First-principles data

Q: What does ωB97X-D3(BJ) give for the encounter complex of the gas-phase protolysis Sn(N(CH3)2)4 + N2H4 → Sn(N(CH3)2)3(NH2NH) + HN(CH3)2 (2S+1 = 1)?
A: The Sn–N separation for the bond that undergoes scission in the reaction is 2.04 angstrom, the MBO of the Sn–N bond that breaks in the reaction is 0.79, the H–N separation for the bond that undergoes scission in the reaction is 1.02 angstrom, the MBO of the H–N bond that breaks in the reaction is 0.98, the Sn-N internuclear distance for the bond formed in going from reactants to products is 2.62 angstrom and the Mayer bond order (MBO) of the Sn–N bond created during the reaction is 0.32.

Q: What does HSE06 on r2SCAN geometries give for an O atom (bonded to 1 In, 1 Ga and 2 Zn at 1.88 to 2.32 Å) (the lower in coupling of 2 such) in amorphous In-Ga-Zn oxide (In:Ga:Zn = 1:2:1) (defect-free, quenched sample 5) (remark: such values missed their lab check; a learned potential made the glass)?
A: The ¹⁷O quadrupolar coupling constant C_Q is -2.85 MHz.

Q: What does PBE0-D3(BJ) on r2SCAN+rVV10 geometries give for one He atom in vitreous Y2O3 (remark: not checked against measurements; a learned potential made the glass; in some cells counted from a lower form of the glass)?
A: The median permeation barrier over 5 cells (highest point on the lowest-barrier path through the glass, relative to the free gas) is 1.37 eV and the median of E_TS − E_min for diffusion over 5 cells (TS: highest point of the easiest path through the glass, min: lowest-energy site) is 1.15 eV.

Task: estimate the r2SCAN+rVV10 result for the band of the symmetric Ti-O stretch of O bonded to three Ti (the lower in wavenumber of 2 such; 7 modes per cell) on O-capped TiN(111), 1 ML O at next-layer N sites, H on one O in three (in-plane cell area of 0.9 nm²) (remark: not checked against measurements; an idealized termination).
Answer: IR band intensity per simulation cell (electric field along the surface normal) 0.0 km/mol

Task: estimate the HSE06 on r2SCAN geometries result for an O atom (bonded to 2 In and 1 Ga; 3.58 Å from the defect) at interstitial H (charge -1; as H on metal; nearest metals In at 1.8 Å, In at 2.0 Å, Ga at 2.9 Å, In at 3.1 Å and In at 3.3 Å) in amorphous In-Ga-O with In:Ga = 3:1 (remark: such values missed their lab check; a learned potential made the glass; usually not the lowest form at this charge).
Answer: ¹⁷O quadrupolar coupling constant C_Q 5.50 MHz

Q: What does PBEsol ΔSCF on HSE06 geometries give for an O atom (bonded to 2 Si at 1.61 to 1.62 Å with an angle of 136°; 3.6 Å from the defect's centre; 0.3 Å into the Si from the interface) at B on Si's site with added H (charge 0; 3.5 Å into the Si from the interface) in a stack of SiO2 on (001) silicon (remark: atoms' shifts narrowly missed their lab check; one small model of the interface)?
A: The O 1s binding energy shift with respect to the same atom without the defect is 0.08 eV, the O 1s ΔBE, initial-state part (with defect minus without, same atom) is 0.07 eV and the O 1s ΔBE, final-state part (with defect minus without, same atom) is 0.01 eV.

Q: What does DFT (r2SCAN) give for an O atom (bonded to 2 In and 2 Zn; 2.98 Å from the defect) at an O vacancy with one H 2.2 Å away (charge -1; as H on metal; the missing O was bonded to 1 In, 1 Ga and 1 Zn; the metals nearest to the vacant site are In at 1.6 Å, Ga at 1.7 Å, Zn at 2.5 Å, Zn at 2.7 Å and Ga at 3.7 Å) in amorphous-phase InGaZnO4 (remark: not checked against measurements; a learned potential made the glass; metals trap two of the electrons, and in HSE06 such forms are almost never as stable as charge +1; without the cell's charged background, about 0.2 eV higher per unit of positive charge; with the core hole its sign may differ)?
A: The initial-state O 1s core-level shift (CLS) from the mean O binding energy in the defect-free film is 0.43 eV and the initial-state contribution to the O 1s binding energy shift, referenced to the same atom with no defect present is -0.01 eV.

Task: estimate the LAK on r2SCAN geometries result for heavily doped SiGe (F-43m) with 3.12% substitution of Si by V ([V] = 7.3×10²⁰ cm⁻³) (ordered alloy phase, periodic dopants in the neutral charge state, undoped r2SCAN lattice vectors, spin-orbit effects omitted) (remark: the same calculation in HSE06 missed its lab check).
Answer: optical effective mass of the undoped host at the same hole concentration in the rigid-band approximation 0.334 mₑ and unscreened Drude plasma frequency of the pure host with equivalent rigid-band hole doping 1.74 eV

Q: What does DFT (r2SCAN) give for the (La_Ca + V_F) complex in cubic calcium fluoride (charge 0, atom: Ca with 7 F at 2.35 to 2.45 Å, 2.3 Å from the defect)?
A: The Ca Bader charge q (ground state) is 1.58 e.

Q: What does r2SCAN+rVV10 give for RuO4 on amorphous HfO2 (6.7 F per nm²) (0.84 intact molecules per nm²) (remark: the gap nearly closes, so it's sensitive to the cell and method; one small patch, and a learned potential made the glass; the surface is metastable, as it has a lower form)?
A: The Bader net charge on the adsorbed molecule or its fragments is -0.17 e and the VL shift upon adsorption is -0.28 eV.

Task: estimate the DFT (LDA) result for tungsten-doped TiO2 (anatase) with titanium vacancies (Ti sites per 16 f.u.: 2 substituted, 1 empty) (minimum-energy configuration among those examined, symmetry C2, at zero applied stress, ideal anatase axes ordered a ≤ b) (remark: not checked against measurements).
Answer: lattice parameter along the a axis 3.768 angstrom, b 3.768 angstrom, c lattice parameter 9.353 angstrom, volume per formula unit 33.19 Å^3 and largest absolute difference between a cell angle and 90° 0.2 °

Q: What does hybrid DFT (HSE06) give for the (Be_Ga + In_Ga) complex in hexagonal gallium nitride (charge 0, spin 1/2, about C1 symmetry, nucleus: Ga with 4 N at 1.91 to 1.94 Å, 1.94 Å from the atom with the most spin) (remark: the isotropic part lacks core polarization)?
A: The Fermi contact term for ⁶⁹Ga is -95.1 MHz and the anisotropic part (A∥ − a_iso)/2 of the ⁶⁹Ga hyperfine interaction is -0.67 MHz.

Task: estimate the DFT (r2SCAN) result for phosphorus substituted on an Si site at the coincidence interface of tetragonal MoSi2(110) with TiN(001) (most favorable segregation site, 1 solute per 1.06 nm², supercell with 6:12 surface cells, rotation angle 1.7°, in-plane strains in TiN of 2.7% and -3.8%) (remark: an idealized interface, with no sites tried inside the TiN).
Answer: closest P-Mo separation at the solute atom 2.48 angstrom, closest P-Ti separation at the solute atom 2.52 angstrom, closest P-Si separation at the solute atom 2.56 angstrom, closest P-N separation at the solute atom 3.27 angstrom, Bader charge of the P solute -0.93 e and volume of the Voronoi polyhedron around the P solute 13.6 Å^3

Task: estimate the r2SCAN ΔSCF on r2SCAN+rVV10 geometries result for a C atom (in a molecule with no bond to the surface; bonded to 3 H and C) of intact adsorbed butanal on TMS-functionalized α-cristobalite SiO2(101) with 2.4 O-TMS and 2.4 OH per nm² (areal coverage of 0.61 per square nanometer) (remark: not checked against measurements; one of several forms of this termination; at best metastable, as a reacted form is lower).
Answer: core-level C 1s binding-energy shift (relative to C bonded to 3 H and C in gaseous butanal) -0.66 eV, initial-state part of the C 1s shift (relative to C bonded to 3 H and C in gaseous butanal) 0.13 eV and final-state (screening) part of the C 1s shift (relative to C bonded to 3 H and C in gaseous butanal) -0.79 eV

Q: What does rev-vdW-DF2 give for a bilayer of α-In2Se3-type Ga2Te3 (fourfold side up) on α-In2Se3-type Ga2Te3 (fourfold side down) in AbBcA CaBbC stacking (atomic planes listed from the bottom, A/B/C for anions and a/b/c for cations) (remark: not checked against measurements; rough, as the gap is nearly or fully closed; a layer's own planes slip at some shifts, so it may keep its form only by symmetry)?
A: The interlayer shear mode of rigid layers is 12.1 cm^-1 and the wavenumber of the rigid-layer breathing mode is 21.5 cm^-1.

Task: estimate the DFT (r2SCAN) result for Ge hopping along the Ir/TiN coincidence interface (Ir(111) ∥ TiN(111), Ti-terminated) (near-coincidence 16:13 cell, rotated through 13.9°, TiN layer under 0.8% and 0.8% in-plane strain) (remark: this method missed its lab check; an idealized interface; metastable, as the host can rebuild around the defect).
Answer: E_a along [-101], with any defect formation energy included 3.37 eV, E_a along [1-21], with any defect formation energy included 3.37 eV, change in diffusion activation energy from bulk to boundary (direction of lowest activation energy) -0.12 eV and segregation-corrected activation energy difference, Q_gb + E_seg − Q_bulk (easiest direction) -0.37 eV

Q: What does optB88-vdW on rev-vdW-DF2 geometries give for an ordered monolayer of the thiol C11H24OS (R-SH → RS* + ½ H2, R = 11-hydroxyundecyl) on bare Al(111) (4.84 molecules per nm², 1 per cell) (remark: not checked against measurements; noisy by about 0.05 eV)?
A: The work function of the bare surface is 4.26 eV.

Task: estimate the r2SCAN-D4//ωB97X-D3(BJ) result for the gas-phase dissociative electron attachment e⁻ + ZrPh(OMe)3 → Zr(OMe)3 + Ph⁻ (remark: not checked against measurements).
Answer: 0 K thermochemical limit for the reaction 2.39 eV

Q: What does rev-vdW-DF2//r2SCAN+rVV10 give for the etch step (*Si)2(*SiH)Si• + HCl(g) → (*Si)2(*SiH)SiCl + H(g) (the dangling bond taking Cl from HCl) on H-Si(100) surface (2×1, 1 H on each dimer atom) (simulation cell of 1.18 nm²) (remark: r2SCAN+rVV10 missed its lab check on barriers; semilocal DFT tends to lower or remove radicals' barriers)?
A: The reaction barrier measured from the adsorbed initial state is 0.74 eV, the E_TS (relative to separated reactants) is 0.49 eV, the reverse activation energy relative to the adsorbed products is 0.11 eV and the overall reaction barrier, taken as the greatest climb from any state to a later one on the energy profile including desorption is 0.74 eV.

Task: estimate the DFT (r2SCAN) result for an O atom (bonded to 1 In, 1 Ga and 2 Zn; 2.56 Å from the defect) at an O vacancy holding two H (charge 0; as two H on metals; the missing O was bonded to 3 In and 1 Zn; nearest metals In at 2.2 Å, Zn at 2.2 Å, In at 2.3 Å, In at 2.5 Å and Ga at 3.2 Å) in a-In–Ga–Zn–O with cation ratio In:Ga:Zn = 4:1:1 (remark: not checked against measurements; a learned potential made the glass; with the core hole its sign may differ).
Answer: initial-state O 1s core-level shift (CLS) from the mean O binding energy in the defect-free film -0.09 eV and initial-state contribution to the O 1s binding energy shift, referenced to the same atom with no defect present 0.00 eV

Task: estimate the DFT (r2SCAN) result for Ge diffusion by exchange with a vacancy in titanium aluminum carbide Ti2AlC in P6_3/mmc (on the Al sublattice, in a pair with one Al vacancy) (remark: this method missed its lab check; diffusion in real samples may be far faster).
Answer: Q with thermal equilibrium vacancies (relative to bulk Al) 3.81 eV

Q: What does DFT (r2SCAN) give for an O atom (bonded to 3 Ga; 3.46 Å from the defect) at interstitial H (charge -1; as a hydroxyl; nearest metals Ga at 2.4 Å, Zn at 2.5 Å, Zn at 2.7 Å, Ga at 3.2 Å and Ga at 3.2 Å) in amorphous Ga-Zn-O with Ga:Zn = 2:1 (remark: not checked against measurements; a learned potential made the glass; metals trap two of the electrons; without the cell's charged background, about 0.2 eV higher per unit of positive charge; with the core hole its sign may differ)?
A: The initial-state O 1s core-level shift (CLS) from the mean O binding energy in the defect-free film is 0.85 eV and the initial-state contribution to the O 1s binding energy shift, referenced to the same atom with no defect present is -0.05 eV.

Task: estimate the LAK ΔSCF on r2SCAN geometries result for a Ga atom (neighbours O at 1.84, 1.87 and 1.87 Å; H at 1.62 Å; nearest metal Ga at 2.78 Å; 1.62 Å from the defect) at an O vacancy holding one H (charge +1; as H on metal; the missing O was bonded to 1 In and 2 Ga; nearest metals Ga at 1.9 Å, Ga at 2.1 Å, In at 2.2 Å, Ga at 3.6 Å and Ga at 3.6 Å) in amorphous In-Ga-O with In:Ga = 1:5 (remark: not checked against measurements; a learned potential made the glass; without the cell's charged background, about 0.2 eV higher per unit of positive charge).
Answer: Ga 2p core-level shift (CLS) from the mean Ga binding energy in the pristine film 0.06 eV

Task: estimate the G0W0 from r2SCAN + r2SCAN relaxation energies result for Pt on Hf's site in HfZrO4 in P21 (an ordered alloy) (remark: spin-orbit coupling matters here, and is left out; less sure for a partly filled d or f shell; the host's gap may be too narrow; not converged with the cell's size; not checked against measurements).
Answer: (0/-) thermodynamic transition level above the valence band edge 2.83 eV, (-/2-) thermodynamic transition level above the valence band edge 3.07 eV and (2-/4-) thermodynamic transition level above the valence band edge 4.10 eV

Task: estimate the r2SCAN+rVV10 result for Sc/H co-doped Hf0.5Zr0.5O2 (antipolar o-phase, Pbca, 6.25% Sc on cation sites, 3.12% H on anion sites) (fully relaxed, single Hf15Zr15Sc2O62H2 SQS).
Answer: effective coordination number of O 3.5, d_mean(O), bond length 2.136 angstrom, effective coordination number of H 2.9 and d_mean(H), bond length 2.181 angstrom

Task: estimate the r2SCAN+rVV10 result for polar orthorhombic (Pca21) HfO2 with S on 3.12% of the anion sites (stress-free, Hf32O62S2 cell) (remark: not checked against measurements).
Answer: average high-frequency dielectric constant ε_∞ 4.93

Q: What does rev-vdW-DF2 with HSE06 band edges give for the point defect K_i in ordered Mg0.25Zn0.75Se in P-43m (ordered alloy, elemental reference states for all atomic chemical potentials) (remark: a lower state may be missing; not checked against measurements)?
A: The formation energy with the Fermi level at midgap is 0.89 eV and the preferred defect charge q with the electron chemical potential at mid-gap is 1 e.

Task: estimate the r2SCAN with HSE06 band edges + a hydrogenic model with r2SCAN's band mass result for the point defect Si_As in ordered AlSb0.125As0.875 in F-43m (chemically ordered alloy, 4b site, 4 Al neighbors, mean bond length 2.48 Å) (remark: this method missed its lab check).
Answer: (0/-) thermodynamic transition level above the valence band edge 0.08 eV and (0/-) thermodynamic transition level below the conduction band edge 1.57 eV

Q: What does optB86b-vdW give for a 6-layer stack of WS2 in AbA BcB AbA CaC BcB CaC stacking (sites lettered from the bottom, anions in capitals) (remark: not checked against measurements)?
A: The mean electrostatic potential at the atomic positions in layer 2 referenced to that in layer 1 (bottom layer counted first) is -48.9 mV, the mean electrostatic potential at the atomic positions in layer 3 referenced to that in layer 2 (bottom layer counted first) is 57.0 mV, the mean electrostatic potential at the atomic positions in layer 4 referenced to that in layer 3 (bottom layer counted first) is 57.7 mV, the mean electrostatic potential at the atomic positions in layer 5 referenced to that in layer 4 (bottom layer counted first) is 57.2 mV and the mean electrostatic potential at the atomic positions in layer 6 referenced to that in layer 5 (bottom layer counted first) is -64.0 mV.

Task: estimate the hybrid DFT (HSE06) result for the (S_N + V_Al) complex in wurtzite aluminum nitride (total spin moment of 1 μB in the -1 charge state and 0 μB in the -2 charge state) (remark: such energies were too low in their lab check).
Answer: vertical emission energy for recombination of a conduction band electron with the defect in charge state -1 2.31 eV, vertical photoionization energy for electron emission from charge state -2 3.86 eV, E_em^vert (h⁺ capture, initial q = -2) 1.74 eV and Franck-Condon photoionization energy for hole release from charge -1 3.29 eV

Q: What does ωB97M-V/SMD//B3LYP-D4 give for the wet-chemical step in which aqueous OH⁻ breaks the Si-Cl bond on post-halogen-etch silicon (modeled as the cluster Si(SiH3)3-Cl) (no explicit water beyond the model, etchant concentration 1 mol·L⁻¹, direct mechanism, no adduct formed) (remark: this method missed its lab check; no saddle was found, so a constrained structure stands in for it; with so few waters the separated reactants lie too high, so the etchant seems too reactive)?
A: The electronic energy of the transition state relative to the separated reactants (Si-O forms and Si-Cl breaks) is -15.4 kJ/mol.

Task: estimate the HISS result for near-interfacial oxygen vacancy in the Al2SiO5/GaN(0001) system (Ga-face (0001) GaN/a-Al2SiO5 interface 1, 0.8 Å into the Al2SiO5) (remark: one site in one model; a lower structure may be missing; the same calculation in HSE06 missed its lab check).
Answer: thermodynamic charge transition level ε(+2/+1) referenced to the GaN valence band maximum 2.94 eV